{"compound": "clean Ru(0001) surface", "system": "reaction MoO2Cl2 → MoO2Cl2* (between the inhibitors) at a full inhibitor layer of bis(dimethylamino)dimethylsilane (bound by SiMe2(NMe2)2 → SiC6H17N2* + ½ H2; 1.9 per nm²), 1.57 nm² supercell, gas pressure 10 Pa", "method": "transition-state theory on r2SCAN+rVV10", "remark": "not checked against measurements; from a constrained structure, not a true saddle; the inhibitors move aside, over an unknown barrier; the top may be a constrained point on the way into the layer; with estimated vibrations", "log10 of the reverse rate constant in s⁻¹ (400 °C)": -2.3, "log10 of the reaction probability per collision (400 °C)": 0.0}
{"compound": "clean W(110) surface", "system": "reaction Hf(NEtMe)4 → C12H31HfN4* + H* (by C-H scission; Hf(NEtMe)4 = tetrakis(ethylmethylamido)hafnium) at a full inhibitor layer of trimethoxy(propyl)silane (bound by Si(nPr)(OMe)3 → SiC5H13O2* + CH2O* + ½ H2; 2.0 per nm²), 1.48 nm² supercell, gas pressure 10 Pa", "method": "transition-state theory on optB88-vdW//r2SCAN+rVV10", "remark": "not checked against measurements; a product has no bond to the surface, and might desorb; an unconfirmed saddle; the inhibitors move aside, over an unknown barrier; with estimated vibrations", "log10 of the reverse rate constant in s⁻¹ (250 °C)": 8.8}
{"compound": "clean TiN(100) surface", "system": "reaction benzaldehyde → C7H5O* + H* (by C-H scission, on the surface's metal atoms), 1.16 nm² supercell, gas pressure 10 Pa", "method": "transition-state theory on r2SCAN+rVV10", "remark": "this method missed its lab check on sticking probabilities; the product is barely a minimum", "log10 of the reverse rate constant in s⁻¹ (250 °C)": 12.7}
{"compound": "amorphous Al2O3 with 7.2 F per nm²", "system": "reaction F* + aniline → NHPh* + HF, 1.11 nm² cell, gas at 10 Pa", "method": "transition-state theory on r2SCAN+rVV10", "remark": "this method missed its lab check on sticking probabilities; one patch of a glass that a learned potential made; the slab has a lower form", "log10 of the reverse rate constant in s⁻¹ (250 °C)": 12.2, "log10 of the reaction probability per collision (250 °C)": -8.8}
{"compound": "clean Mo(110) surface", "system": "reaction MoO2Cl2 → MoOCl2* + O* at a full inhibitor layer of methanethiol (bound by MeSH → CH3S* + ½ H2; 7.8 per nm²), 1.54 nm² supercell, gas pressure 10 Pa", "method": "transition-state theory on optB88-vdW//r2SCAN+rVV10", "remark": "not checked against measurements; from a constrained structure, not a true saddle; the top may be a constrained point on the way into the layer; with estimated vibrations", "log10 of the reverse rate constant in s⁻¹ (400 °C)": 5.9}
{"compound": "Cu2O(100) with 5.6 bridging OH per nm² (a model of copper's native oxide)", "system": "reaction O-H* + AlMe2(OiPr) → O-AlMe2* + iPrOH (AlMe2(OiPr) = isopropoxodimethylaluminium), 1.43 nm² cell, gas at 10 Pa", "method": "transition-state theory on rev-vdW-DF2//r2SCAN+rVV10", "remark": "this method missed its lab check on sticking probabilities", "log10 of the reverse rate constant in s⁻¹ (250 °C)": 6.8, "log10 of the reaction probability per collision (250 °C)": 0.0}
{"compound": "bare Cu(111)", "system": "reaction Ru(EtCp)2 → C14H17Ru* + H* (by C-H scission; Ru(EtCp)2 = bis(ethylcyclopentadienyl)ruthenium) at a full inhibitor layer of 2,2,6,6-tetramethyl-3,5-heptanedione (enol) (bound by Hthd → C11H19O2* + ½ H2; 1.3 per nm²), less one molecule per cell,, 1.48 nm² cell, gas at 10 Pa", "method": "transition-state theory on r2SCAN+rVV10", "remark": "not checked against measurements; an unconfirmed saddle; no path to this product was searched; the inhibitors move aside, over an unknown barrier; with estimated vibrations", "log10 of the reverse rate constant in s⁻¹ (250 °C)": 0.5}
{"compound": "OH-covered wurtzite CoO(0001) (5.7 bridging OH/nm²) as a model for the native oxide on Co", "system": "reaction O-H* + Hf(NEtMe)4 → O-Hf(NEtMe)3* + HNEtMe (Hf(NEtMe)4 = tetrakis(ethylmethylamido)hafnium), 1.40 nm² supercell, gas pressure 10 Pa", "method": "transition-state theory on optB88-vdW//r2SCAN+rVV10", "remark": "r2SCAN+rVV10 missed its lab check on sticking probabilities; this method nearly closes the oxide's gap", "log10 of the reverse rate constant in s⁻¹ (250 °C)": 3.7, "log10 of the reaction probability per collision (250 °C)": 0.0}
{"compound": "bare Pt(111)", "system": "reaction MoCl5 → MoCl4* + Cl* at a full inhibitor layer of (dimethylamino)trimethylsilane (bound by SiMe3(NMe2) → SiC5H14N* + ½ H2; 1.8 per nm²), less one molecule per cell,, 1.67 nm² cell, gas at 10 Pa", "method": "transition-state theory on rev-vdW-DF2//r2SCAN+rVV10", "remark": "not checked against measurements; an unconfirmed saddle; with estimated vibrations", "log10 of the reverse rate constant in s⁻¹ (400 °C)": 11.3}
{"compound": "a-SiO2 (4.1 OH/nm²)", "system": "reaction O-H* + Ru(acac)3 → O-Ru(acac)2* + Hacac (Ru(acac)3 = tris(acetylacetonato)ruthenium) at a full inhibitor layer of acetic acid (bound by AcOH + OH* → C2H3O2* + H2O; 3.4 per nm²), 1.45 nm² supercell, gas pressure 10 Pa", "method": "transition-state theory on HSE06-D3(BJ)//r2SCAN+rVV10", "remark": "not checked against measurements; an unconfirmed saddle; one patch of a glass that a learned potential made; the slab has a lower form; with estimated vibrations", "log10 of the reverse rate constant in s⁻¹ (250 °C)": 7.6, "log10 of the reaction probability per collision (250 °C)": -22.7}
{"compound": "a-HfO2 (6.7 OH/nm²)", "system": "reaction Hf(NMe2)4 → HfC8H24N4(H)* (in which the surface's O-H bond parts, with what it took from the surface in brackets; Hf(NMe2)4 = tetrakis(dimethylamido)hafnium) at a full inhibitor layer of aniline (bound by aniline + OH* → C6H6N* + H2O; 4.2 per nm²), 1.19 nm² supercell, gas pressure 10 Pa", "method": "transition-state theory on ωB97M-V//r2SCAN+rVV10", "remark": "not checked against measurements; a product has no bond to the surface, and might desorb; one patch of a glass that a learned potential made; with estimated vibrations", "log10 of the reverse rate constant in s⁻¹ (250 °C)": 5.5}
{"compound": "non-crystalline Si3N4 with 4.3 surface NH2 and 4.3 surface NH per square nanometer", "system": "reaction N-H* + Si2Cl6 → N-Si(SiCl3)Cl2* + HCl, 1.16 nm² supercell, gas pressure 10 Pa", "method": "transition-state theory on r2SCAN+rVV10", "remark": "this method missed its lab check on sticking probabilities; its edge-sharing tetrahedra may be unusually reactive; one patch of a glass that a learned potential made; the adsorbed by-product has given its proton to another atom; the slab has a lower form", "log10 of the reverse rate constant in s⁻¹ (250 °C)": 6.3}
{"compound": "hydroxylated m-ZrO2(-111) with 4.5 × 10¹⁴ bridging OH/cm²", "system": "reaction O-H* + Zr(NMe2)4 → O-Zr(NMe2)3* + HNMe2 (Zr(NMe2)4 = tetrakis(dimethylamido)zirconium), 1.33 nm² supercell, gas pressure 10 Pa", "method": "transition-state theory on ωB97M-V//r2SCAN+rVV10", "remark": "r2SCAN+rVV10 missed its lab check on sticking probabilities; a lower path may exist", "log10 of the reverse rate constant in s⁻¹ (250 °C)": 5.4, "log10 of the reaction probability per collision (250 °C)": 0.0}
{"compound": "AlN(0001) with three NH2 and one NH3 per four surface Al atoms", "system": "reaction N-H* + MoF6 → N-MoF5* + HF, 1.00 nm² supercell, gas pressure 10 Pa", "method": "transition-state theory on ωB97M-V//r2SCAN+rVV10", "remark": "r2SCAN+rVV10 missed its lab check on sticking probabilities; a lower path may exist; a proton moves first, over the path's highest saddle; other bonds change too; the polar slab has an unscreened field", "log10 of the reverse rate constant in s⁻¹ (250 °C)": 3.2}